According to r2SCAN, Ti substituted at the Zr position in non-crystalline ZrB2 (mean of the per-site values) (remark: not checked against measurements; a learned potential made the glass; sites were chosen for an easy hop of the host's atom) has a dopant–vacancy pair binding energy, adjacent Zr vacancy, positive if attractive of -0.11 eV, a migration barrier into a neighboring Zr vacancy of 1.33 eV and an excess activation energy of vacancy-mediated hopping over Zr's own (hop barrier difference less vacancy binding) of 0.14 eV.